First-principles data

formula	case	method	remark	quadrupole coupling C_Q of ⁶⁷Zn [MHz]
amorphous In-Zn-O with In:Zn = 1:3	Zn atom (bonded to 4 O; 2.58 Å from the defect) at an O vacancy (charge +2; the missing O was bonded to 2 In and 2 Zn; nearest metals In at 2.1 Å, Zn at 2.6 Å, Zn at 2.6 Å, In at 2.7 Å and Zn at 3.2 Å)	LAK on r2SCAN geometries	such values missed their lab check; a learned potential made the glass; includes a lasting rearrangement of the glass	-21.5
a-InGaZnO4 (low density, 5.53 g/cc)	Zn atom (bonded to 4 O; 3.64 Å from the defect) at an O vacancy holding one H (charge +1; as H on metal; the missing O was bonded to 1 Ga and 2 Zn; nearest metals Ga at 1.7 Å, Zn at 1.8 Å, Zn at 2.4 Å, Zn at 3.3 Å and Zn at 3.4 Å)	HSE06 on r2SCAN geometries	such values missed their lab check; a learned potential made the glass	24.2
amorphous In-Zn-O with In:Zn = 1:1	Zn atom (bonded to 4 O; 3.32 Å from the defect) at an O vacancy (charge 0; the missing O was bonded to 3 In; nearest metals In at 1.8 Å, In at 1.9 Å, In at 2.7 Å, Zn at 3.0 Å and Zn at 3.3 Å)	LAK on r2SCAN geometries	such values missed their lab check; a learned potential made the glass	17.5
amorphous 5:1:6 indium-gallium-zinc oxide	Zn atom (bonded to 4 O; 3.64 Å from the defect) at interstitial H (charge -1; as H on metal; nearest metals Zn at 1.9 Å, In at 2.0 Å, In at 2.2 Å, Zn at 3.2 Å and Ga at 3.3 Å)	HSE06 on r2SCAN geometries	such values missed their lab check; a learned potential made the glass; usually not the lowest form at this charge	-26.0